| crystal | case | functional | remark | reaction enthalpy at 298 K [kJ/mol] |
|---|---|---|---|---|
| gas-phase protolysis TaH3Cp2 + HI → TaH2Cp2I + H2 | - | r2SCAN-D4//ωB97X-D3(BJ) | the same calculation in ωB97M-V missed its lab check on transition metals' reaction enthalpies | -95.4 |
| metathesis reaction Hf(CH₃O)₄ + SiH₂Cl₂ → Hf(CH₃O)₃Cl + SiH₂ClOCH₃ in the gas phase | - | r2SCAN-D4//ωB97X-D3(BJ) | not checked against measurements | -53.2 |
| gas-phase proton-transfer reaction RhCl₂F + HF → RhClF₂ + HCl | - | PBE0-D3(BJ)//ωB97X-D3(BJ) | the same calculation in ωB97M-V missed its lab check on transition metals' reaction enthalpies | 56.4 |
| metathesis reaction IrCl₃ + SiH₂Cl₂ → IrHCl₂ + SiHCl₃ in the gas phase | - | CCSD(T)//ωB97X-D3(BJ) | not checked against measurements; a large T1 diagnostic; strong spin-orbit coupling is left out | -115.2 |
| gas-phase proton-transfer reaction WO₂Cl₂ + PH₃ → WO₂(PH₂)Cl + HCl | - | PW6B95-D3(BJ)//ωB97X-D3(BJ) | the same calculation in ωB97M-V missed its lab check on transition metals' reaction enthalpies | 80.9 |
| gas-phase ligand exchange Rh(hfac)(CO)2 + SiH3N(CH3)2 → Rh(N(CH3)2)(CO)2 + SiH3OC(CF3)(CHC(CF3)(O)) | hfac: hexafluoroacetylacetonate | PW6B95-D3(BJ)//ωB97X-D3(BJ) | not checked against measurements | 142.9 |
| gas-phase reaction between SiH₃N(CH₃)₂ and atomic F yielding SiH₃N(CH₂)(CH₃) and HF by abstraction | - | PW6B95-D3(BJ)//ωB97X-D3(BJ) | - | -182.0 |
| gas-phase protolysis Pt(MeCp)(CH3)3 + (CH3)2NNH2 → Pt(CH3N(CH3)NH)(MeCp)(CH3)2 + CH4 | - | r2SCAN-D4//ωB97X-D3(BJ) | the same calculation in ωB97M-V missed its lab check on transition metals' reaction enthalpies | -6.4 |
| gas-phase proton-transfer reaction Rh(CH₂CHCH₂)(CO)₂ + PH₃ → Rh(PH₂)(CO)₂ + CH₃CHCH₂ | - | PBE0-D3(BJ)//ωB97X-D3(BJ) | the same calculation in ωB97M-V missed its lab check on transition metals' reaction enthalpies | 64.2 |
| gas-phase metathesis of Nb(CH₃)₃Cl₂ with SiH₃N(CH₃)₂ to form Nb(N(CH₃)₂)(CH₃)₃Cl and SiH₃Cl | - | PW6B95-D3(BJ)//ωB97X-D3(BJ) | not checked against measurements | 21.1 |
| the gas-phase ligand exchange CuI + Al(N(CH3)2)3 → Cu(N(CH3)2) + Al(N(CH3)2)2I | - | PBE0-D3(BJ)//ωB97X-D3(BJ) | not checked against measurements | 116.6 |
| gas-phase proton-transfer reaction InF₃ + H₂O₂ → In(OOH)F₂ + HF | - | PW6B95-D3(BJ)//ωB97X-D3(BJ) | - | 22.9 |